A 2D sheet of hafnium tritelluride (space group P2_1/m) (2 layers) was studied in PBE+D3(BJ), where its mean nearest-neighbor separation equals 2.888 angstrom, its thickness between the outermost atoms equals 16.53 angstrom and its average interlayer spacing equals 9.832 angstrom. The (10-11) facet of FePt2Ni2 (space group R-3m) (6.9 Å film) was studied in MACE-MPA-0 (machine-learned potential), where its surface energy per unit area equals 2.1 J m⁻². A Ta dopant on a Mo site (site 1 of 3) in WMo3Se8 (space group Pmm2) (1 in 6) was studied in rev-vdW-DF2, where its calculated largest Eg near the Fermi energy equals 0.711 eV and its calculated energy gap between occupied and unoccupied states equals 0.000 eV. Within r2SCAN, a C dopant on a N site (next to 6 In) in ScInAlN3 (space group P-3m1) (1 in 24) is found to have a unit-cell edge length a of 3.120 angstrom, a lattice parameter c of 15.42 angstrom, an average distance from the impurity site to the 6 nearest atoms of 2.289 angstrom and a change in average atomic volume of 0.424 %. A Cd dopant on an In site (6-fold site) in In2GaSeS3 (space group P3m1) (1 in 8) was studied in LDA, where its density of states N(E) averaged over approximately EF ± 0.4 eV equals 0.329 states/eV per atom. Within PBEsol, the (110) facet of Li2AgAl (space group F-43m) (6.6 Å film) is found to have a mean nearest-neighbor separation of 2.616 angstrom, a distance between the top and bottom atomic planes of the slab of 4.870 angstrom and a shortest interatomic distance of 2.539 angstrom. Within r2SCAN, the (010) facet of IrSbTe (space group Pca2_1) (12.8 Å film) (remark: doubtful: it includes the strain energy of another functional's geometry) is found to have a surface energy per unit area of 0.8 J m⁻². A 2D sheet of InGaSSe (space group R3m) (3 layers) was studied in PET-OMat-S+D3(BJ) (machine-learned potential), where its cleavage energy Ecl equals 0.3 J m⁻². The (11-20) facet of MgZnO2 (space group P3m1) (8.2 Å film) was studied in PBEsol, where its ionization potential (IP) equals 5.8 eV. The (100) facet of Hg5STe4 (space group Imm2) (9.1 Å film) was studied in PBE+D3, where its ionization potential (IP) equals 5.1 eV. Within PBE, a neutral N-site vacancy (site 2 of 6) in Sc2InAl3N6 (space group Amm2) (24-atom cell) is found to have a mean outward relaxation of the nearest neighbours around the defect of 0.004 angstrom and a maximum atomic displacement in the host lattice of 0.549 angstrom. The (0001) facet of SnGe (space group R-3m) (14.4 Å film, hydrogen-capped) was studied in PBE, where its work function equals 4.6 eV.